Computed values

| formula | symmetry | theory | remark | TiRh₃In₂–NbRh₃In₂ mixing energy (P4/mmm endmembers as reference) [meV atom⁻¹] |
|---|---|---|---|---|
| In4 Nb1 Rh6 Ti1 | I4/mmm | r²SCAN+rVV10 | doubtful: it includes the strain energy of another functional's geometry | 18.29 |